First-principles data

bare buckled-dimer Ge(100)-p(2×2) + F (3.1 nm⁻²), recoil ejection of GeF from the surface, GeF with 3 Ge-Ge bonds to the surface given 5.666 eV of translational energy straight out along the normal, its Ge starting 1.67 Å under the highest atom, single run in a 1.28 nm² cell at 0 K
functional: r2SCAN molecular dynamics
largest displacement in the slab (as the GeF comes clear): 1.65 Å

initially bare TiN(100) surface with N replaced by 2 O (11.2 per nm²), recoil ejection of TiO from the surface, TiO with its shared ligands kicked outward normal to the surface, its Ti bonded to 4 surface O atoms and its O atoms making 2 bonds to surface Ti, Ti 0.44 Å under the uppermost atom, 0.71 nm², 0 K, one run at 11.08 eV recoil
functional: r2SCAN molecular dynamics
largest displacement in the slab (as the TiO comes clear): 1.40 Å

rearranged form of amorphous Al2O3 with F, then modified (O replaced by 2 F: 0.9 per nm²), recoil ejection of AlF from the surface, 27.5 eV outward normal kick, whole AlF moiety with shared ligands, anchored by 3 Al-O, 1 Al-F and 1 F-Al bonds, Al 3.95 Å below the highest atom, 1.11 nm² cell, 0 K, 1 trajectory
functional: r2SCAN molecular dynamics
remark: a learned potential made the glass
largest displacement in the slab (as the AlF comes clear): 3.19 Å